Simulation summary

* MoO4Sc (space group No. 60): r2SCAN+U magnetization M 0.00 μB per atom
* barium hexafluorosilicate (space group No. 166): r2SCAN+rVV10 shear modulus of elasticity 31 GPa, modulus of elasticity in tension 81 GPa
* Bi2Mn2O7 (space group No. 227): r2SCAN maximum on-site magnetic moment 2.50 Bohr magnetons, volume magnetization μ_0M 0.00 T, min(E_non-FM) − E_FM -25 meV per magnetic atom
* Li8Mn3Sn4O15 (space group Cm): r2SCAN+U energy gain of the lowest magnetic state found (collinear or noncollinear) over the trial's own order 24.7 meV per magnetic atom, stabilisation energy of non-collinear magnetic order at fixed crystal structure 25.3 meV per magnetic atom, angle between the nearest non-collinear spins 120 deg, stabilisation energy of non-collinear magnetic order with respect to the lowest-energy collinear order 18.3 meV per magnetic atom, noncoplanar energy gain ΔE vs. the lowest collinear or coplanar spin arrangement 0.0 meV per magnetic atom, energy of the FM state above the lowest magnetic order (collinear or noncollinear) 228 meV per magnetic atom
* Ba2CuTe3 (space group Pnma): r2SCAN average volume per atom 35.3 Å^3/atom
* RbAu (space group P63/mmc), (20-23) surface: r2SCAN (remark: perhaps lowered by a distortion) γ_surf 0.07 J/m^2
* CuInSe4Si (space group No. 82): r2SCAN magnetization M 0.00 μB per atom
* h-BN-type magnesium oxide: r2SCAN+rVV10 mass per unit volume 3.06 g/cc, atomization energy per atom 5.28 eV atom⁻¹; vs experimental value: MgO (Fm-3m): cohesive energy = 238.9 kcal/mol (enthalpy of atomisation at 298 K); MgO (periclase, Fm-3m): density = 3.58 g/cm³ (298 K)
* ZrCO4 (space group C2): r2SCAN+rVV10 mass per unit volume 3.79 g/cc, signed distance to the hull of all other phases (positive above) 47 meV/atom, atomization energy per atom 6.73 eV atom⁻¹
* As2Bi2Se3 (space group No. 166): r2SCAN+D4 shear modulus of elasticity 23 GPa, modulus of elasticity in tension 57 GPa
* Mn2SiTa (space group No. 225): r2SCAN shear modulus of elasticity 129 GPa, modulus of elasticity in tension 331 GPa
* RbOsO4 (space group I41/amd): r2SCAN mass per unit volume 4.83 g/cc, atomization energy per atom 4.74 eV atom⁻¹
* GdInO2 (space group C2/m): PET-OMat, harmonic, on a structure that the potential relaxed and DFT didn't minimum optical mode frequency at Γ from a machine-learning force field (MLFF, imaginary modes negative) -11 1/cm, highest Γ-point phonon frequency without LO-TO splitting (machine-learning potential) 574 1/cm, phonon ω_min over cell-doubling q (ML potential, < 0 if imaginary) -11 1/cm, highest phonon frequency from a machine-learned interatomic potential 595 1/cm
* ZrW2O7 (space group P21/c): r2SCAN+rVV10 average volume per atom 11.6 Å^3/atom
* K2Na2VMo3O12 (space group P4mm): r2SCAN average volume per atom 11.5 Å^3/atom
* CoMnSn2Th (space group No. 129): r2SCAN mass per unit volume 9.18 g/cc, signed distance to the hull of all other phases (positive above) 113 meV/atom, atomization energy per atom 4.37 eV atom⁻¹, density of states at the Fermi energy 0.52 per eV per atom
* IrPtSnSiSb (space group P21): r2SCAN+rVV10 average volume per atom 19.2 Å^3/atom
* Fe2PdY2 (space group No. 139): r2SCAN magnetization M 0.93 μB per atom
* Ac2Mn3O9 (space group I23): r2SCAN average volume per atom 13.0 Å^3/atom
* Hf2O5Sn (space group No. 2): r2SCAN+rVV10 magnetization M 0.00 μB per atom
* Al2Mo4O9 (space group No. 165): HSE06 average volume per atom 10.1 Å^3/atom
* (0 0 1) La5N6Ni2Sr surface (space group No. 99): r2SCAN γ_surf 0.84 J/m^2
* HgIn4Se9Zn2 (space group No. 5), light: sun, lifetime: 1, gap: HSE06, bands: semilocal: AMSET (on r2SCAN's bands) μ_n in the cell 277.2 cm²/(V s), μ_h in the photovoltaic cell 23.5 cm²/(V s)
* FeO (space group P42/mmc): HSE06 magnetization M 0.00 μB per atom
* silver bromide (space group No. 194): HSE06 calculated band gap 1.93 eV; vs experimental value: AgBr (Fm-3m): band gap = 2.81 eV
* ZnInSbPo (space group R3m): r2SCAN+rVV10 mass per unit volume 6.48 g/cc, signed distance to the hull of all other phases (positive above) 54 meV/atom, atomization energy per atom 2.57 eV atom⁻¹, density of states at the Fermi energy 0.02 per eV per atom
* MgN2Zr (space group No. 166): HSE06 E_form -1.48 eV atom⁻¹
* MnO4Te (space group No. 109): r2SCAN+U calculated band gap 0.00 eV
* CuGaMn2 (space group No. 225): r2SCAN magnetization M 0.00 μB per atom
* K4AgTeS2 (space group C2): r2SCAN calculated band gap 2.16 eV
* CaO3Zn2 (space group No. 62): r2SCAN mass per unit volume 4.78 g/cc, signed distance to the hull of all other phases (positive above) 119 meV/atom, atomization energy per atom 4.30 eV atom⁻¹
* Al2B2BaO7 (space group No. 155): diffusion Monte Carlo on cohesion (with LDA's fixed nodes, against r2SCAN+rVV10) DMC correction to E_coh -0.16 eV atom⁻¹